HSE06 run on monoclinic FeNbO₄ (space group Cc, #9) finished: largest atomic moment = 4.02 μB, magnetisation = 0.00 T, lead of parallel spins over the best other order = -80 meV per magnetic atom
HSE06 run on trigonal Mg₂FeO₃ (space group P3̄m1, #164) (remark: the magnetic order is undecided) finished: largest atomic moment = 3.47 μB, magnetisation = 0.81 T, lead of parallel spins over the best other order = 21 meV per magnetic atom